Calculated properties

When Ga5PNAs2Sb (Cm) is calculated with PET-OMAD-S (machine-learned potential), the formation enthalpy is -0.20 eV/atom.